Computed values

## Cd3Zn3S5Te (space group P3m1), Al substituting for Zn (site 1 of 3), 1 in 9
PET-MAD-S 1.6+D3(BJ) (machine-learned potential) results
substitution energy: 0.3 eV

## MgZnSi2O6 (space group R3, #146), point defect Sb_Si (site 1 of 2), 1 out of 8
DFT-LDA results
remark: doubtful
substitution energy: 6.6 eV

## Sc7AlN8 (space group Cmmm, #65), point defect Mn_Sc (site 3 of 3), 1 out of 14
DFT-LDA results
remark: doubtful: the run may have ended in a false, metastable or unconverged electronic or spin state
substitution energy: 4.3 eV

## ScAlN2 (space group C2/m, #12), point defect Si_Al, +1% biaxial strain in the (001) plane (cubic {311}), 1 in 8 substituted
GGA-PBEsol results
substitution energy: 1.8 eV